Simulation summary

According to HSE06 on r²SCAN geometries, an O atom (bonded to 1 In, 2 Ga and 1 Zn; 3.93 Å from the defect) at an O vacancy holding two H (charge +2; as one H on metal and a hydroxyl; the missing O was bonded to 2 In and 1 Zn; nearest metals In at 2.1 Å, In at 2.1 Å, Zn at 2.6 Å, Zn at 3.6 Å and Zn at 3.6 Å) in low-density amorphous InGaZnO4 (5.53 g/cm³) (remark: such values missed their lab check; a learned potential made the glass) has an oxygen-17 quadrupolar coupling C_Q of 4.08 MHz.
According to HSE06 on r²SCAN geometries, an O atom (bonded to 4 In; 3.82 Å from the defect) at an O vacancy (charge 0; the missing O was bonded to 3 In; nearest metals In at 1.9 Å, In at 2.4 Å, In at 3.1 Å, In at 3.7 Å and In at 3.8 Å) in In2O3 in the amorphous phase (remark: such values missed their lab check; a learned potential made the glass; the structure isn't a minimum in HSE06; it may ionize in a larger cell; includes a lasting rearrangement of the glass; the sign means little, as η is near 1) has an oxygen-17 quadrupolar coupling C_Q of -2.75 MHz.